Calculated properties

The (0001) surface plane of Pd3Zn (space group P6_3/mmc, No. 194) (6.8-Å-thick slab) was studied in PET-OMAD-S (machine-learned potential), where its surface energy σ equals 1.5 J m-2.

A 2D slab of Sc2F3Br3 (space group R3, No. 146) (2-layer-thick film) was studied in PBE0+D3(BJ), where its calculated band gap equals 4.3 eV.